First-principles data

a learned potential, which relaxed it where DFT didn't predicts that MnPtBe (P-62m) has a MLIP-relaxed volume of 13.15 Å³/atom, an E_form (relaxed and evaluated with an ML potential) of -0.432 eV/atom and a distance to the convex hull for the structure optimised solely with a machine-learnt potential of 104 meV/atom.
a learned potential, which relaxed it where DFT didn't gives monoclinic Li₂VPO₄F₂ (Pc) a MLIP-relaxed volume of 10.33 Å³/atom, an E_form (relaxed and evaluated with an ML potential) of -2.824 eV/atom and a distance to the convex hull for the structure optimised solely with a machine-learnt potential of 38 meV/atom.
a learned potential, which relaxed it where DFT didn't predicts that Ba2TiO3 (Immm) has a MLIP-relaxed volume of 17.37 Å³/atom, an E_form (relaxed and evaluated with an ML potential) of -2.898 eV/atom and a distance to the convex hull for the structure optimised solely with a machine-learnt potential of 13 meV/atom.
a learned potential, which relaxed it where DFT didn't predicts that tetragonal Li-Fe-Pd compound Li₉Fe₂Pd₉ (P4mm) has a MLIP-relaxed volume of 12.88 Å³/atom, an E_form (relaxed and evaluated with an ML potential) of -0.334 eV/atom and a distance to the convex hull for the structure optimised solely with a machine-learnt potential of 31 meV/atom.
the learned potential PET-MAD, at its own relaxed structure and not DFT's predicts that trigonal cesium lanthanum copper selenide CsLaCu₂Se₃ (P3m1) has a MLIP-relaxed volume of 26.66 Å³/atom, an E_form (relaxed and evaluated with an ML potential) of -1.179 eV/atom and a distance to the convex hull for the structure optimised solely with a machine-learnt potential of 110 meV/atom.
a learned potential, which relaxed it where DFT didn't gives tetragonal barium manganese beryllium arsenide BaMnBeAs₂ (I4̄m2) a MLIP-relaxed volume of 21.65 Å³/atom, an E_form (relaxed and evaluated with an ML potential) of -0.763 eV/atom and a distance to the convex hull for the structure optimised solely with a machine-learnt potential of 48 meV/atom.
the learned potential PET-MAD, at its own relaxed structure and not DFT's predicts that triclinic S₂Cl₄O₃ (P1) has a MLIP-relaxed volume of 23.02 Å³/atom, an E_form (relaxed and evaluated with an ML potential) of -0.670 eV/atom and a distance to the convex hull for the structure optimised solely with a machine-learnt potential of 75 meV/atom.
a learned potential, which relaxed it where DFT didn't predicts that triclinic LiH₄PO₅ (P1) has a MLIP-relaxed volume of 8.96 Å³/atom, an E_form (relaxed and evaluated with an ML potential) of -1.769 eV/atom and a distance to the convex hull for the structure optimised solely with a machine-learnt potential of 41 meV/atom.
a learned potential, which relaxed it where DFT didn't gives CaOsO2N (Pna21) a MLIP-relaxed volume of 11.37 Å³/atom, an E_form (relaxed and evaluated with an ML potential) of -1.436 eV/atom and a distance to the convex hull for the structure optimised solely with a machine-learnt potential of 242 meV/atom.
the learned potential PET-OMATPES, at its own relaxed structure and not DFT's predicts that tetragonal uranium nitride U₁₁N₉ (I4/mmm) has a MLIP-relaxed volume of 15.10 Å³/atom, an E_form (relaxed and evaluated with an ML potential) of -1.352 eV/atom and a distance to the convex hull for the structure optimised solely with a machine-learnt potential of 36 meV/atom.
the learned potential PET-OMATPES, at its own relaxed structure and not DFT's predicts that orthorhombic cobalt sulfide CoS₄ (Pmmn) has a MLIP-relaxed volume of 19.35 Å³/atom, an E_form (relaxed and evaluated with an ML potential) of -0.235 eV/atom and a distance to the convex hull for the structure optimised solely with a machine-learnt potential of 38 meV/atom.
the learned potential PET-MAD, at its own relaxed structure and not DFT's predicts that Nb3SiO5 (C2/m) has a MLIP-relaxed volume of 12.06 Å³/atom, an E_form (relaxed and evaluated with an ML potential) of -2.344 eV/atom and a distance to the convex hull for the structure optimised solely with a machine-learnt potential of 140 meV/atom.
the learned potential PET-MAD, at its own relaxed structure and not DFT's gives CaGe2 (P4/nmm) a MLIP-relaxed volume of 23.65 Å³/atom, an E_form (relaxed and evaluated with an ML potential) of -0.287 eV/atom and a distance to the convex hull for the structure optimised solely with a machine-learnt potential of 270 meV/atom.
a learned potential, which relaxed it where DFT didn't gives triclinic HP₂O₂F₃ (P1̄) a MLIP-relaxed volume of 15.05 Å³/atom, an E_form (relaxed and evaluated with an ML potential) of -2.012 eV/atom and a distance to the convex hull for the structure optimised solely with a machine-learnt potential of 108 meV/atom.
a learned potential, which relaxed it where DFT didn't gives monoclinic GdO₃H₄Cl (P2₁/m) a MLIP-relaxed volume of 10.24 Å³/atom, an E_form (relaxed and evaluated with an ML potential) of -1.918 eV/atom and a distance to the convex hull for the structure optimised solely with a machine-learnt potential of 12 meV/atom.
the learned potential PET-OMATPES, at its own relaxed structure and not DFT's predicts that trigonal Fe₂C₂O₇ (P3̄) has a MLIP-relaxed volume of 14.07 Å³/atom, an E_form (relaxed and evaluated with an ML potential) of -1.345 eV/atom and a distance to the convex hull for the structure optimised solely with a machine-learnt potential of 39 meV/atom.